Calculated properties

Formula & Symmetry & Method & λ$_{dip}$ (reflectance) [nm] & dip reflectance [%] \\
\hline
Bi$_{4}$ScYLa$_{2}$ & P2/m & r2SCAN+rVV10 & 530 & 41 \\
BaRhPdAl$_{5}$ & Imm2, #44 & DFT (r2SCAN) & 390 & 41 \\